adsorbate-free Ag(111) surface, ordered monolayer of the thiol C2H6S (R-SH → RS* + ½ H2, R = ethyl), coverage 4.63 molecules nm⁻², 1 per surface cell / BEEF-vdW on rev-vdW-DF2 geometries (remark: not checked against measurements) / substrate work function before coating: 4.65 eV
amorphous phase of InGaZnO4 (270 K/ps quench), O atom (bonded to 1 In and 2 Ga at 1.84 to 2.18 Å), quenched sample no. 4, free of defects / r2SCAN with semicore states (remark: such values missed their lab check; a learned potential made the glass) / oxygen-17 quadrupolar coupling C_Q: 5.95 MHz
Ru(0001) (clean surface), MoF6 adsorbed, surface cell area 1.01 nm² / transition-state theory on r2SCAN+rVV10 / Arrhenius parameter Ea of molecular desorption at 250 °C: 2.25 eV / lg(A/s⁻¹) for desorption of the undissociated molecule, T = 250 °C: 17.5 / log10 of the first-order rate constant for molecular desorption in s⁻¹ at 150 °C: -9.2 / log10 of the first-order rate constant for molecular desorption in s⁻¹ at 250 °C: -4.1 / log10 of the first-order rate constant for molecular desorption in s⁻¹ at 350 °C: -0.6 / log10 of the first-order rate constant for molecular desorption in s⁻¹ at 450 °C: 1.8
wurtzite Al0.75Sc0.25N with B on 8.33% of the cation sites, (0001) film at +2% biaxial strain, one quasi-random Al32Sc12B4N48 cell, uniform polarization reversal through the layered hexagonal structure / DFT (LDA) / Ps = ΔP/2 along the c axis: 108.2 μC/cm2
O_i in a-In-Ga-O (In:Ga = 3:1), site mean / HSE06 (relaxed in HSE06) (remark: a learned potential made the glass; not checked against measurements, and a related check on crystals missed; the RPA puts such levels lower in energy) / Ec − ε(0/2−): 0.64 eV
water attack on the SiN_x model cluster Si(NHSiH3)(NH2)2-NH2 in the aqueous phase with rupture of the Si–N bond, associative pathway in pure water, 3 extra explicit H2O / PBE0-D3(BJ)/SMD//B3LYP-D4 (remark: this method missed its lab check; in ωB97M-V/SMD it lies below a neighboring minimum, so is no barrier from that side) / free energy of the H-transfer transition state TS3 relative to the isolated reactants at 25 °C: -5.8 kJ/mol
silicon (Si), (Co_i–C_Si) defect complex, charge 0, C2v symmetry, local vibrational mode: the 3rd highest of 3 found about its light atoms / PBEsol at r2SCAN's lattice (remark: further local modes may be missing) / vibrational wavenumber in the harmonic approximation using a cell with 64 sites and a single k point: 598 cm^-1
an isolated pair of neutral K and Xe atoms, lowest electronic state found / scalar-relativistic r2SCAN / ε_HOMO(R = 0.6 Å): -3.26 eV / ε_HOMO(R = 0.7 Å): -3.54 eV / ε_HOMO(R = 0.8 Å): -4.74 eV / ε_HOMO(R = 0.9 Å): -3.38 eV / ε_HOMO(R = 1 Å): -2.30 eV / ε_HOMO(R = 1.1 Å): -2.96 eV
gallium nitride (GaN), Gd_Ga center, neutral defects, 1 × 10²⁰ cm⁻³, directionally averaged / PBEsol (partly with r2SCAN force constants) + T-matrix and Boltzmann transport (remark: the same calculation in r2SCAN missed its lab check; from a small supercell, whose images affect the defect strongly) / LTC at 300 K with the defect modelled solely by its mass difference ΔM: 124 W/m-K / κ_lat at 300 K with the defect modeled as a pure force-constant perturbation: 123 W/m-K
aqueous conversion of [Mg(C6H4O2)(H2O)4] (octahedral, singlet, ligand bound by 2 phenolic O) to [Mg(C6H4O2)(H2O)3] (trigonal bipyramidal, singlet, ligand bound by 2 phenolic O), balanced by liquid water; ligand, in any protonation state: catecholate / LC-ωPBE-D3(BJ)/SMD//B3LYP-D4 with no outer waters (remark: not checked against measurements) / ΔG° at 25 °C: 2.7 kJ/mol
beta-silicon nitride, Fe_Si center, charge 0, spin 2, about Cs symmetry, nucleus: Si with 4 N at 1.73 to 1.74 Å, 3.02 Å from the atom with the most spin / PBEsol on HSE06 geometries (remark: the ground state is unsure) / Voronoi spin population of the atom: 0.011 electrons
CuI/θ-CuAl2(001) (Al-terminated) / optB88-vdW//rev-vdW-DF2 (remark: the same calculation in rev-vdW-DF2 missed its lab check) / binding energy to the surface (negative if bound): -3.18 eV / formation energy referenced to solid Cu and gas-phase HI and H2: -1.60 eV
PH3 adsorbate on hexagonal La2O3(0001) bearing 10.0 OH per nm² from hydroxylation, coverage 0.83 × 10¹⁴ cm⁻², molecular state / RPBE-D3//r2SCAN+rVV10 (remark: not checked against measurements; one of several forms of this termination; the surface is metastable, as it has a lower form; a bond of the surface opens) / ΔE_ads (negative means binding): -0.34 eV
gas-phase DEA pathway from Co(NH2)2 to the fragment anion NH2⁻ and its neutral counterpart Co(NH2) / r2SCAN-D4//ωB97X-D3(BJ) (remark: not checked against measurements) / thermochemical threshold Eth(0 K): 2.92 eV
amorphous 5:1:3 indium-gallium-zinc oxide, In atom (neighbours O at 2.13, 2.13, 2.17, 2.23, 2.30 and 2.51 Å; nearest metal In at 3.16 Å; 5.2 Å from the defect) at an O vacancy (charge +1; the missing O was bonded to 4 In; nearest metals In at 2.0 Å, In at 2.4 Å, In at 2.6 Å, In at 2.6 Å and Zn at 3.3 Å) / HSE06 on r2SCAN geometries (remark: not checked against measurements; a learned potential made the glass; it may ionize in a larger cell; this method's Ga and In couplings were 30 to 70% too small in two measured radicals; the isotropic part lacks core polarization) / isotropic hyperfine constant A_iso of ¹¹⁵In: 104 MHz / smallest-magnitude eigenvalue of the In-115 hyperfine matrix: 103 MHz / principal ¹¹⁵In hyperfine coupling constant of intermediate magnitude: 103 MHz / principal value of A(¹¹⁵In) with the largest magnitude: 108 MHz
monoclinic (P21/c) HfO2 with Al on 6.25% of the cation sites and compensating vacancies on 1.56% of the O sites, clamped to the polar phase's (001) plane at -3% biaxial strain, in its own lowest orientation, one quasi-random Hf30Al2O63 cell / HSE06 on r2SCAN+rVV10 geometries (remark: not checked against measurements) / computed band-gap energy (counting any defect levels): 5.5 eV
bare Mo(110), reaction InCp → C5H4In* + H* (by C-H scission; InCp = (cyclopentadienyl)indium), 1.12 nm² cell / r2SCAN+rVV10 (remark: not checked against measurements) / adsorbed-product state energy with respect to the isolated reactants: -3.44 eV
gas-phase reaction TaCl4(hmds) → TaCl4 + hmds, hmds: bis(trimethylsilyl)amido / PBE0-D3(BJ) / Ta-N bond distance to the departing ligand in the reactant complex: 1.905 Å / Σ(Wiberg-Mayer bond orders) to the leaving ligand: 1.27 / relaxed force constant of the cleaved bond, before cleavage: 391 N/m / net Bader charge on the leaving group in the reactant: -0.32 e / De to unrelaxed fragments: 522 kJ/mol
HZO (HfZrO4) (space group No. 7), (N_O–C_O) defect complex, polar orthorhombic phase, Hf and Zr in alternate (001) planes, charge +1, on the O site with 2 Hf at 2.12 to 2.24 Å and 2 Zr at 2.15 to 2.26 Å and the O site with 2 Hf at 2.13 to 2.25 Å and 2 Zr at 2.13 to 2.26 Å, atom: N with 1 C at 1.32 Å, 2 Zr at 2.17 to 2.22 Å and 2 Hf at 2.39 to 2.71 Å, part of the defect / r2SCAN ΔSCF (remark: such values missed their lab check) / N 1s core-level binding energy shift relative to substitutional N on the O site in charge state -1: 2.84 eV / N 1s initial-state CLS vs. N_O (q = -1): 2.64 eV / final-state contribution to the N 1s core-level shift relative to N on the O site in charge state -1: 0.20 eV
the 180° domain wall on (110) in polar orthorhombic (Pca21) Zr0.75Hf0.25O2, a twin that exchanges a and b, by the operation (b,-a,-c), cations ordered with one Hf in each 12-atom cell / DFT-PBEsol (remark: not checked against measurements; the cell's two walls differ) / domain-wall energy: 488.3 mJ/m² / barrier for the whole wall to move one step, with oxygen staying in its cation tetrahedron: 60.9 mJ/m²
WO3 (space group P21/c), C on W's site, with the pure elements as reservoirs / DFT-HSE06 (remark: a hybrid suits this metal reservoir poorly; not checked against measurements) / defect formation energy E^f for a mid-gap Fermi level: 6.95 eV / defect charge state q (EF at midgap): 2 e / E_form at the VBM (q = +2): 3.84 eV / E_form at the VBM (q = -2): 11.03 eV
the gas-phase dissociative ionization e⁻ + GeFBr → GeBr⁺ + F + 2 e⁻ / ωB97M-V//ωB97X-D3(BJ) (remark: not checked against measurements) / thermochemical threshold Eth(0 K): 12.63 eV
polar orthorhombic ZrO2 containing Ge on 12.5% of the cation sites in a planar arrangement, adjacent cation planes normal to the a axis being filled in turn, mechanically free, Zr28Ge4O64 cell, homogeneous polarization reversal along the pathway through the tetragonal polymorph / HSE06 on r2SCAN+rVV10 geometries (remark: not checked against measurements) / polarisation switching barrier: 47.7 meV per formula unit
4H-SiC(0001), with one H on each top Si atom, etch step (*C)3SiH + H2O(g) + H2O(g) → (*C)3Si(OH) + H2(g) + H2O(g) (H2O replacing H, with a second H2O as the proton's relay), 0.98 nm² cell / HSE06-D3(BJ)//r2SCAN+rVV10 with a CCSD(T) cluster correction (remark: r2SCAN+rVV10 missed its lab check on barriers; on the hexagonally stacked one of this polytype's two terraces) / Ea (from the adsorbed state): 1.58 eV / ΔE‡ measured from the separated reactants: 1.14 eV / energy barrier for the back reaction from the adsorbed product complex: 2.34 eV